{"compound": "Cr1 Nb1 O4", "space_group": "No. 109", "method": "r2SCAN+U", "highest Γ-point phonon frequency without LO–TO splitting [1/cm]": 828, "strongest IR peak intensity normalized to the sum of all IR intensities [%]": 22, "integrated molar absorption coefficient of the strongest IR line [km/mol per formula unit]": 2043, "summed intensity of all IR-active modes per unit volume [km/mol per Å³]": 141.78, "position of the strongest IR band [1/cm]": 337}
{"compound": "F7 Pa1 Rb2", "space_group": "No. 15", "method": "r2SCAN+rVV10", "highest Γ-point phonon frequency without LO–TO splitting [1/cm]": 547, "absolute Raman efficiency of the dominant line in the 120–400 cm⁻¹ window [10⁻⁹ per cm and steradian]": 12.2, "area of the most intense Raman band in the 120–400 cm⁻¹ range as a percentage of the full-spectrum area [%]": 7, "Raman efficiency summed over all non-longitudinal modes between 120 and 400 cm⁻¹ [10⁻⁹ per cm and steradian]": 74.1}